First-principles data

We ran r²SCAN ΔSCF on r²SCAN+rVV10 geometries on a C atom (bonded to 3 H and Si; one of 3 alike) of intact adsorbed SiMe3(OH) on Ru(0001)-(2×2) with 0.25 ML of O in hcp sites (0.99 nm⁻² coverage) (remark: not checked against measurements; the hole is probably overscreened in this small cell) and found that its core-level C 1s binding-energy shift (relative to C bonded to 3 H and Si in gaseous SiMe3(OH), after adding the adsorbate-free surface's work function) is -0.63 eV and its final-state (screening) part of the C 1s shift (relative to C bonded to 3 H and Si in gaseous SiMe3(OH), after adding the adsorbate-free surface's work function) is -1.69 eV.

When gaseous SnCl2(OMe2) (name: dichloro(dimethyl ether)tin) is calculated with binary-encounter-Bethe (BEB) theory on G0W0 levels//ωB97X-D3(BJ) (remark: not checked against measurements), the electron-impact ionization rate coefficient (Maxwellian electrons, kT = 2 eV) is 5.9e-16 m³/s, the electron-impact ionization rate coefficient (Maxwellian electrons, kT = 3 eV) is 4.7e-15 m³/s, the electron-impact ionization rate coefficient (Maxwellian electrons, kT = 5 eV) is 2.9e-14 m³/s and the electron-impact ionization rate coefficient (Maxwellian electrons, kT = 10 eV) is 1.4e-13 m³/s.

We ran PBE0-D3(BJ)/SMD//B3LYP-D4 on the aqueous cleavage of the Si-Si bond of SiH(OSiH3)2-SiH3 (a cluster model of silicon's native oxide) by NH2O⁻ (3 further explicit waters, etchant at 1 mol/L, associative path) (remark: this method missed its lab check; in ωB97M-V/SMD it lies below a neighboring minimum, so is no barrier from that side) and found that its Gibbs energy of the first transition state relative to the separated reactants (Si-O forms and H transfer, 25 °C) is 29.6 kJ/mol.

When the reaction Si-H + CH3OH → Si-OCH3 + H2 of one molecule with one Si-H bond in a-Si:H supercell of composition H<sub>12</sub>Si<sub>108</sub> (hydrogen atomic fraction 10%) (scissile Si–H bond of 1.5 Å, picked for low TS energy, attacked Si bound to H at 1.50 Å and Si at 2.32, 2.36, 2.37 Å, leaving H bound to 1 Si) is calculated with r²SCAN+rVV10 (remark: this method missed its lab check on reaction energies; a learned potential made the glass; some cells of the glass have a lower form), the free energy of reaction (each gas at 1 bar, with the by-product removed to the gas, 25 °C) is -0.67 eV, the free energy of reaction (each gas at 1 bar, with the by-product removed to the gas, 400 °C) is -0.49 eV and the free energy of reaction (each gas at 1 bar, with the by-product removed to the gas, 900 °C) is -0.30 eV.

We ran PBE0-D3(BJ)/SMD//B3LYP-D4 on aqueous Ta-O scission with H<sub>3</sub>PO<sub>4</sub> as the etching species (TaO(OH)<sub>2</sub>-OTaO(OH)<sub>2</sub> cluster for Ta<sub>2</sub>O<sub>5</sub>) (pathway other than the lowest located, new ligand first coordinates at the metal center, 6 additional waters treated explicitly, 1 molar etchant) (remark: this method missed its lab check; the metal has fewer neighbors than in many solids, so may react far more easily than its film; the metal may hold too few waters; ωB97M-V's barriers on metals are below measured ones; forms with a further bridge, which can be much lower, were left out) and found that its Gibbs energy barrier at 25 °C (largest rise from the reactants or any minimum reached first) is 67.9 kJ/mol.

We ran DD-PBE0 on HSE06 geometries on the B-B pair (B<sub>N</sub>–B<sub>N</sub>) in h-BN [P6<sub>3</sub>/mmc] (at the measured lattice, charge -1, spin 1/2, about Cs symmetry, nucleus: N with 3 B at 1.44 to 1.45 Å, 3.61 Å from the atom with the most spin, mean of 2 alike) and found that its isotropic ¹⁴N hyperfine coupling a is 1.39 MHz, its axial ¹⁴N hyperfine coupling b (A∥ = a + 2b) is 0.44 MHz, its quadrupole coupling eQVzz/h of ¹⁴N is -0.15 MHz and its net spin on the atom (in its Voronoi cell) is 0.010 electrons.

We ran r²SCAN on HSE06 geometries on Si on Hf's site next to Zr on Hf's site in monoclinic HfO2 [P21/c] (charge -1, spin 1/2, about C1 symmetry, nucleus: O with 3 Hf at 2.05 to 2.15 Å, 2.75 Å from the atom with the most spin) (remark: in a test radical the isotropic part was over 25% off the all-electron value) and found that its isotropic ¹⁷O hyperfine coupling a is -31.9 MHz and its axial ¹⁷O hyperfine coupling b (A∥ = a + 2b) is -2.95 MHz.

We ran r²SCAN on Rh migration by the vacancy mechanism in ZrB2 [P6/mmm] (on Zr's site, paired with a vacancy of Zr) (remark: this method missed its lab check; may not be converged with the cell's size) and found that its activation energy of diffusion at a fixed vacancy concentration is 4.20 eV.

When the Si-H pair (Si<sub>C</sub>–H<sub>i</sub>) in 4H-SiC (hexagonal C site, spin moment 0 μB in charge state +1 and 1 μB in charge state 0, metastable in charge state +1) is calculated with DD-r²SCAN (remark: one charge is never the lowest (negative U)), the mass-weighted displacement ΔQ between the charge states (+1/0) is 1.73 amu^½ Å and the largest displacement of an atom between the charge states (+1/0) is 1.24 Å.

When a single Ta adatom at a close-packed step of Nb(110) is calculated with r²SCAN+rVV10 (remark: this method missed its lab check on metal adatoms; the slab's magnetism may be an artefact), the adsorption energy at the step's foot, from the free atom (negative if bound) is -7.476 eV.

We ran r²SCAN with semicore states on an O atom (bonded to 1 Ga and 2 Zn at 1.81 to 1.91 Å) in a-GaZnO (Ga:Zn = 1:1) (defect-free quenched configuration #7) (remark: such values missed their lab check; a learned potential made the glass) and found that its quadrupole coupling C_Q of ¹⁷O is 4.78 MHz.

We ran r²SCAN+rVV10 on the band of the skeletal bend at N bonded to two C and Si (mixed with the motion of the slab's own bonds; one mode per cell) at the reacting site after the step HfCp(NMe2)3 → Hf(C5H5)(NMe2)2* + NMe2* on bare buckled-dimer Si(100)-p(2×2) surface (in-plane cell area of 1.2 nm²) (remark: the product may have lower forms) and found that its harmonic wavenumber is 393 cm-1 and its harmonic wavenumber with D in place of H is 338 cm-1.

When Mg on Ti's site next to a vacancy of O in tetragonal SrTiO3 [I4/mcm] (charge +1, spin 1/2, on the O site with 4 Sr and 2 Ti at a mean 2.49 Å, about C1 symmetry, nucleus: Sr with 12 O at 2.63 to 2.93 Å, 2.89 Å from the atom with the most spin) is calculated with r²SCAN on HSE06 geometries (remark: this charge is never the stable one; some of the distortion may be the host's own; the isotropic part lacks core polarization), the isotropic ⁸⁷Sr hyperfine coupling a is 3.55 MHz and the axial ⁸⁷Sr hyperfine coupling b (A∥ = a + 2b) is 0.18 MHz.

We ran LAK on r²SCAN geometries on an H atom (neighbours Zn at 1.63 Å (which has 3 O), Zn at 1.64 Å (3 O); nearest O at 2.41 and 2.53 Å) at interstitial H (charge -1; as H on metal; nearest metals Zn at 1.6 Å, Zn at 1.6 Å, Zn at 2.6 Å, Zn at 2.7 Å and Zn at 2.9 Å) in a-InZnO (In:Zn = 1:5) (remark: such values missed their lab check, which had only other elements; a learned potential made the glass; the structure isn't a minimum in HSE06; usually not the lowest form at this charge; includes a lasting rearrangement of the glass) and found that its quadrupole coupling C_Q of ²H is 0.062 MHz and its field-gradient asymmetry η is 0.63.

We ran r²SCAN+rVV10 on a shorted capacitor of wurtzite Al0.67Sc0.33N (0001) between Pt(111) electrodes (8 cation planes thick, ordered alloy with zigzag chains of the rarer cation, fcc Pt strained to fit the film, abrupt single-domain model, polarized from bottom to top, with one added N atom in the top electrode, one per 55 Å², neutral cell, planes counted from the interface that the polarization points away from) (remark: not checked against measurements) and found that its density of states at the Fermi level in cation plane 1 is 0.019 per eV per cation, its density of states at the Fermi level in cation plane 2 is 0.0025 per eV per cation, its density of states at the Fermi level in cation plane 3 is 0.00031 per eV per cation, its density of states at the Fermi level in cation plane 4 is 8.2e-05 per eV per cation, its density of states at the Fermi level in cation plane 5 is 0.00020 per eV per cation and its density of states at the Fermi level in cation plane 6 is 0.00064 per eV per cation.

We ran PBEsol on rescaled r²SCAN geometries on migration of the P interstitial in RhSi [Pnma] (resting state: P_Si + kicked-out Si) (remark: not checked against measurements; the lowest interstitial has a host atom off its site, which may take a high barrier to reach; in the undisturbed crystal it would dissolve less, bind to vacancies more strongly and perhaps move faster; one hop wasn't confirmed by a DFT saddle, so a barrier may be higher; reaching this path from the most stable site may cost more) and found that its migration barrier for diffusion in three dimensions (without zero-point energy) is 1.22 eV and its migration barrier for diffusion in three dimensions (with zero-point energy from r2SCAN) is 1.22 eV.